Computed values

- C on O's site with added H near the interface of amorphous Al2O3 on β-Ga2O3(-201), β-Ga₂O₃, d = 3.4 Å from interface 1: r2SCAN (remark: one site in one model; includes a wider rearrangement of the stack; an unsure charge correction; its depth differs with its charge; the passivant doesn't stay bonded at the defect; not checked against measurements) binding energy (positive if bound) relative to interstitial H 4.3 Å into the β-Ga2O3 (Fermi level at the VBM of β-Ga2O3) -0.56 eV